## wurtzite ZnO with Si on 4.17% of the cation sites and compensating vacancies on 4.17% of the cation sites, stress-free, one quasi-random Zn44Si2O48 cell, single domain
PBEsol results
remark: not checked against measurements
piezoelectric stress coefficient e33: 1.16 C/m²
piezoelectric stress coefficient e31: -0.61 C/m²
piezoelectric stress coefficient e15: -0.46 C/m²
piezoelectric stress constant e31,f of a clamped thin film: -1.16 C/m²

## bare θ-TaN(0001), ending in Ta
rev-vdW-DF2 results
surface d-band centre of Ta, referenced to the Fermi energy: 1.27 eV

## amorphous phase of In-Ga-Zn-O with 10:1:1 cation stoichiometry, O atom (bonded to 4 In; 3.61 Å from the defect) at an O vacancy (charge 0; the missing O was bonded to 3 In; nearest metals In at 1.8 Å, In at 1.8 Å, In at 3.0 Å, In at 3.2 Å and In at 3.5 Å)
LAK on r²SCAN geometries results
remark: such values missed their lab check; a learned potential made the glass
¹⁷O quadrupolar coupling constant C_Q: 2.99 MHz

## ZrO₂ in the tetragonal P42/nmc structure with Mg replacing 6.25% of the cations, charge-balanced by vacancies on 3.12% of the O sites, epitaxial constraint: polar phase (111), biaxial strain -2%, orientation of lowest energy for this phase, 1 SQS, Zr₃₀Mg₂O₆₂
r²SCAN+rVV10 results
remark: not checked against measurements
minimum pseudocubic lattice parameter: 5.071 Å
pseudocubic lattice parameter b_pc, with a_pc ≤ b_pc ≤ c_pc: 5.080 Å
long-axis lattice parameter of the pseudocubic cell: 5.142 Å